crystal & space group & system & theory & remark & substitution energy [eV] \\
\hline
InNiSn & F4̄3m, no. 216 & copper-on-nickel substitution (Cu_Ni), 1 of 8 replaced & HSE & doubtful: it includes the strain energy of another functional's geometry & 0.69 \\
Cr₂₃C₆ & Fm3̄m, no. 225 & gold-on-chromium substitution (Au_Cr) (4-fold site), 1 of 23 replaced & r²SCAN & - & 0.87 \\
Mg₄Zn₃ & P6/mmm, no. 191 & indium-on-magnesium substitution (In_Mg) (14-fold site), 1 of 24 replaced & r2SCAN+D3(BJ)-ATM & - & 0.18 \\
Mo₃VS₄Te₄ & Pm, no. 6 & chlorine-on-tellurium substitution (Cl_Te) (site 3 of 4), 1 of 8 replaced & rVV10 & - & -0.55 \\